{"formula": "LiNiN", "sg": "P-6m2", "xc": "r2SCAN", "formation energy [eV/atom]": -0.1}
{"formula": "BaN2", "sg": "Pnma", "lab value": "BaN2 (C2/c): formation enthalpy -41 kcal/mol (298 K)", "xc": "r²SCAN+D3", "formation energy [eV/atom]": -0.7}
{"formula": "Ga4Al6Sn", "sg": "I4/mmm", "xc": "r2SCAN", "formation energy [eV/atom]": 0.1}
{"formula": "Ta2Be3B", "sg": "Pmm2", "xc": "r2SCAN", "formation energy [eV/atom]": -0.5}
{"formula": "Rb2PtS2", "sg": "Immm", "xc": "HSE06", "formation energy [eV/atom]": -1.0}
{"formula": "LaBiI2F", "sg": "P-3m1", "xc": "r2SCAN", "formation energy [eV/atom]": -2.2}
{"formula": "Rb2Se5", "sg": "C2/m", "xc": "r²SCAN+rVV10", "formation energy [eV/atom]": -0.7}
{"formula": "CaCuPH", "sg": "P-6m2", "xc": "r2SCAN", "formation energy [eV/atom]": -0.6}